Simulation summary

Q: What does PBEsol give for a neutral missing Zn atom (v_Zn) (site 1 of 6) in Zn₆S₅Se (space group P3m1) (pure-element reservoirs, 36-atom supercell)?
A: The E_form is 4.1 eV.

Task: estimate the PBEsol+D3(BJ) result for a neutral missing Bi atom (v_Bi) (next to 3 Bi and 3 Se) in laitakarite (Bi₄Se₃) (28-atom simulation cell, Se-rich chemical potentials) (remark: doubtful: it includes the strain energy of another functional's geometry).
Answer: E_form 1.4 eV

Task: estimate the r²SCAN+rVV10 result for a neutral missing Ge atom (v_Ge) in ordered Si₀.₅Ge₀.₂₅Sn₀.₂₅ (space group Pmm2) (pure-element reservoirs, 32-atom supercell) (remark: doubtful: it includes the strain energy of another functional's geometry).
Answer: E_form 2.4 eV

Q: What does r2SCAN give for a neutral Ti vacancy in TiNbC2 (space group P4/mmm) (32-atom cell, from the pure elements)?
A: The E_form is 6.6 eV.